Computed values

Compound, Symmetry, System, Method, Remark, Result
(110)-oriented BaRuCoO5 surface, C2/c, 10.4 Å thick film, WC, doubtful, net magnetization 0.25 Bohr magnetons per atom
alpha-AgGaO2, R-3m, "Ti substituting for Ag, 1 in 7", SCAN+rVV10, doubtful: it includes the strain energy of another functional's geometry, substitution energy -0.94 eV
Ca2AgZn2P3, P63/mmc, "Ge substituting for P (4-fold site), 1 in 18", DFT-LDA, doubtful: it includes the strain energy of another functional's geometry, substitution energy 1.03 eV
(001)-oriented clinopyroxene MnGeO3 surface, -, 7.7 Å thick film, r2SCAN meta-GGA, not the ground state, net magnetization 1.00 Bohr magnetons per atom